Simulation summary

## bare monoclinic-phase HfO$_2$ ($\bar{1}$11) substrate, N atom (in C4H12HfN2; bonded to 2 C and Hf) of the adsorbed product of the step Hf(NMe2)3* → Hf(NMe2)2* + NMe2* (earlier: Hf(NMe2)4 dissociates at its bond to NMe2), coverage 0.76 per nm²
r2SCAN on r2SCAN+rVV10 geometries results
remark: the product may have lower forms
ground-state partial charge on N from Bader analysis: -1.33 e
Bader charge of N with the core hole (hole charge included): -1.21 e
core-hole-induced increase in the adsorbate's Bader electron count (overestimates CT): 0.25